DFT results

With collision theory for hard spheres 5 Å across, we obtain for the gas-phase abstraction WBr5 + H → WBr4 + HBr (remark: not checked against measurements; no saddle was found, and the real rate may be far lower) an upper bound on log10(k∞/cm³ molecule⁻¹ s⁻¹) at 100 °C of -8.7, an upper bound on log10(k∞/cm³ molecule⁻¹ s⁻¹) at 200 °C of -8.6, an upper bound on log10(k∞/cm³ molecule⁻¹ s⁻¹) at 300 °C of -8.6 and an upper bound on log10(k∞/cm³ molecule⁻¹ s⁻¹) at 400 °C of -8.5.
With collision theory for hard spheres 5 Å across, we obtain for the gas-phase reaction MoOCl4 + Si(O)(OSiH3)2 → MoO(OSiCl(OSiH3)2)Cl3 (second reactant: a molecular model of a silanone, which is an Si=O; surface modeled: silica) (remark: not checked against measurements; no saddle was found, and the real rate may be far lower) an upper bound on log10(k∞/cm³ molecule⁻¹ s⁻¹) at 100 °C of -9.6, an upper bound on log10(k∞/cm³ molecule⁻¹ s⁻¹) at 200 °C of -9.6, an upper bound on log10(k∞/cm³ molecule⁻¹ s⁻¹) at 300 °C of -9.5 and an upper bound on log10(k∞/cm³ molecule⁻¹ s⁻¹) at 400 °C of -9.5.
With collision theory for hard spheres 5 Å across, we obtain for the gas-phase abstraction reaction of TaI5 with SiCl3 to give TaI4 and SiCl3I (remark: not checked against measurements; no saddle was found, and the real rate may be far lower) an upper bound on log10(k∞/cm³ molecule⁻¹ s⁻¹) at 100 °C of -9.7, an upper bound on log10(k∞/cm³ molecule⁻¹ s⁻¹) at 200 °C of -9.6, an upper bound on log10(k∞/cm³ molecule⁻¹ s⁻¹) at 300 °C of -9.6 and an upper bound on log10(k∞/cm³ molecule⁻¹ s⁻¹) at 400 °C of -9.6.
Calculations on the gas-phase ligand exchange Ti(CH3CH(CH3)O)4 + AlH3 → TiH(CH3CH(CH3)O)3 + AlH2(CH3CH(CH3)O) with collision-limit rate theory on PBE0-D3(BJ)//ωB97X-D3(BJ) (remark: not checked against measurements; no saddle was found, and the real rate may be far lower; the pair may be trapped as a complex) yield an upper bound on log10(k∞/cm³ molecule⁻¹ s⁻¹) at 100 °C of -9.6, an upper bound on log10(k∞/cm³ molecule⁻¹ s⁻¹) at 200 °C of -9.4, an upper bound on log10(k∞/cm³ molecule⁻¹ s⁻¹) at 300 °C of -9.3 and an upper bound on log10(k∞/cm³ molecule⁻¹ s⁻¹) at 400 °C of -9.3.